r2SCAN predicts that substitutional sulfur paired with substitutional antimony (S<sub>Ge</sub>–Sb<sub>Ge</sub>) in diamond-cubic germanium (at the measured lattice, charge +1, atom: Ge with 1 S at 2.39 Å and 3 Ge at 2.44 to 2.47 Å, 2.4 Å from the defect) has a Bader charge of Ge (ground state) of 0.25 e and a change in the Bader charge of Ge (from the perfect crystal) of 0.25 e.